DFT results

## aqueous [Sn(OH)(H2O)3]⁺, distorted seesaw, singlet
B3LYP-D4/C-PCM with no outer waters results
bond length from Sn to hydroxide: 2.058 Å
shortest bond length from Sn to water: 2.362 Å
longest bond length from Sn to water: 2.512 Å